First-principles data

Q: What does HSE06+D3 give for PICl4 (Pbcm, No. 57)?
A: The ΔE_f is -0.59 eV/atom.

Task: estimate the DD-r2SCANH with spin-orbit coupling result for Rb2SeF6 (Fm-3m, No. 225).
Answer: calculated E_g 8.09 eV

Q: What does PBE give for 1T-NiTe2?
A: The magnetization M is 0.00 μ_B/atom.

Experiment gives CdSe (P63mc) a cohesive energy of 2.46 eV per atom (Born-Haber cycle). Experiment gives CdSe (hexagonal, P63mc) a density of 5.67 g/cm³.
Task: estimate the r²SCAN result for rock salt CdSe.
Answer: volumetric mass density 6.92 g/cm3, E_compound − E_competing phases 104 meV/atom, crystal binding energy relative to isolated atoms 2.46 eV/atom and density of states at the Fermi level 0.04 per eV per atom

Q: What does DD-r2SCANH give for BeAl2O4 (Fd-3m, No. 227)?
A: The DD-r2SCANH minimum direct gap minus fundamental gap is 0.00 eV.

Task: estimate the DFT code (PBEsol) result for GaAs: GaAs with 2 N and 1 H added, and 2 As and 1 Ga removed, in charge state −2, structure 792514.
Answer: E − E_initial 0.78 eV

Task: estimate the r²SCAN result for Ni3OsIr2Pt2 (P4/mmm).
Answer: volumetric mass density 17.91 g/cm3, E_compound − E_competing phases 30 meV/atom, crystal binding energy relative to isolated atoms 6.01 eV/atom and density of states at the Fermi level 1.03 per eV per atom

Task: estimate the HSE06 result for LuOF (R-3m, No. 166).
Answer: calculated E_g 6.39 eV

Q: What does r²SCAN give for BaTm2NiO5 (P4/mbm, No. 127) (remark: 4f levels left out)?
A: The calculated E_g^dir is 2.10 eV.

Task: estimate the r2SCAN+U ΔSCF, scaled to measurement result for K2SiS3 (C2/m).
Answer: estimated lowest Eu²⁺ 4f→5d absorption energy 2.53 eV

Task: estimate the PBEsol result for LaZrBi (I4/mmm).
Answer: volume 28.3 A^3/atom

Task: estimate the r²SCAN result for LaAu (Cmcm, No. 63).
Answer: volume 27.7 A^3/atom

Task: estimate the r2SCAN, with faces that PET-OMat relaxed and DFT didn't result for LiMgAlF6 (P312).
Answer: formation energy of a 5 nm nanoparticle (slabs relaxed with an MLIP only) -3.655 eV/atom

Q: What does r²SCAN give for the (01-12) face of CuPN2 (R-3m, No. 166)?
A: The ionization energy is 4.94 eV.

Q: What does VASP (PBEsol with hybrid band edges) give for Nb-doped MoSe2 (10^20.7 cm⁻³) grown at 1100 °C with an anion share of 0.6?
A: The decimal logarithm of the hole number density per cubic centimetre is 20.70, the acceptor ionization energy is 0.147 eV and the μ − μ_sat is -0.0432 eV.

Task: estimate the PBE activation and segregation energies in a Korhonen-type stress, solute and void model result for Cu with 0.11% Zr, 120 nm grains and Σ5(100) twist boundaries.
Answer: base-10 logarithm of the lifetime in hours 3.51

Q: What does r2SCAN+D4 give for AgCuI2 (P4/nmm, No. 129)?
A: The volume is 29.0 A^3/atom.

Task: estimate the VASP (PBEsol with hybrid band edges) result for 4H-SiC, doped with 10^20.3 cm⁻³ Al and 10^19.5 cm⁻³ N, grown at 1800 °C with anion share 1.
Answer: decimal logarithm of the hole number density per cubic centimetre 17.06, acceptor ionization energy 0.354 eV and μ − μ_sat 0.283 eV

Q: What does PBE give for Ca2YPt (Pnma)?
A: The magnetization M is 0.00 μ_B/atom.

Q: What does r²SCAN give for Ca3GeO4Cl2 (Pnma)?
A: The calculated E_g^dir is 5.02 eV.

Q: What does Quantum ESPRESSO (PBE) give for wz-GaN (thickness t = 7 µm, doping N = 1 × 10¹⁶ cm⁻³)?
A: The breakdown voltage is 798 V, the decimal logarithm of the current density due to tunnelling at breakdown is -1.85 A/cm², the electric field for an electron ionisation coefficient of 10⁴ cm⁻¹ is 2.23 MV/cm and the hole impact ionization threshold energy is 2.93 eV.

Task: estimate the VASP (LAK) result for the Al3GaSb4/Ga3InAs2Sb2 heterostructure with a cation-first interface and +0% strain in Ga3InAs2Sb2 (remark: positive if it keeps its carrier in the second material).
Answer: valence-band lineup 0.00693 eV and CBM offset 0.497 eV

Q: What does HSE06 give for Cs2SnO2 (P-1, No. 2)?
A: The calculated E_g^dir is 3.05 eV.

Q: What does PBEsol give for SmIr2Si2 (I4/mmm, No. 139)?
A: The volume is 16.5 A^3/atom.